Task: estimate the transition-state theory on HSE06-D3(BJ)//r²SCAN+rVV10 result for the reaction PH3(g) + H* → PH2* + H2(g) (exchange with a surface group; the two bonds swap partners) at a surface Si atom on H-covered Si(111) (1.15 nm² simulation cell) (remark: not checked against measurements).
Answer: lg(r/s⁻¹) per free surface site, gas → TS, 1 Torr, 400 °C -11.1, lg(r/s⁻¹) per free surface site, gas → TS, 1 Torr, 600 °C -7.8, lg(r/s⁻¹) per free surface site, gas → TS, 1 Torr, 800 °C -5.6 and lg(r/s⁻¹) per free surface site, gas → TS, 1 Torr, 1000 °C -4.1

Q: What does transition-state theory on HSE06-D3(BJ)//r²SCAN+rVV10 with a ωB97M-V cluster correction give for the reaction O-H* + WF6 → O-WF5* + HF (first ligand exchange) on amorphous SiO₂ with a surface OH density of 4.1 nm⁻² (computational cell spanning 1.45 nm^2) (remark: r2SCAN+rVV10 missed its lab check on barriers; one patch of a glass that a learned potential made; the products lie above the transition state)?
A: The log_10 r for barrier crossing from the gas phase (r in s⁻¹ per unoccupied site, p = 1 Torr, T = 100 °C) is 0.0, the log_10 r for barrier crossing from the gas phase (r in s⁻¹ per unoccupied site, p = 1 Torr, T = 200 °C) is 0.2, the log_10 r for barrier crossing from the gas phase (r in s⁻¹ per unoccupied site, p = 1 Torr, T = 300 °C) is 0.4, the log_10 r for barrier crossing from the gas phase (r in s⁻¹ per unoccupied site, p = 1 Torr, T = 400 °C) is 0.5, the log10 surface reaction rate constant (s⁻¹, from the adsorbed state, 100 °C) is 2.9 and the log10 surface reaction rate constant (s⁻¹, from the adsorbed state, 200 °C) is 4.7.